{"formula": "F6 Li1 Ni1 Rb2", "sg": "No. 225", "xc": "TASK", "total magnetic moment per atom [μB per atom]": 0.10}
{"formula": "As1 Te2", "sg": "No. 12", "xc": "r2SCAN", "volume [Å³/atom]": 29.7}